Computed values

With r2SCAN+rVV10, we obtain for the etch step (*Si)2(*SiH)SiCl + H2O(g) → (*Si)2SiCl(OH) + *SiH2 (H2O breaking the Si-Si dimer bond) on dimerized Si(100)-(2×1) with one terminal Si-H bond per dimer atom (1.18 nm² supercell) a change in the cell's outward dipole (at the transition state, from the surface before the step) of 0.43 e Å, a Hirshfeld charge of the reacting O atom (at the transition state) of -0.15 e, a Hirshfeld charge of the reacting H atom (at the transition state) of 0.10 e and a change in the cell's outward dipole (with the products adsorbed, from the surface before the step) of 0.16 e Å.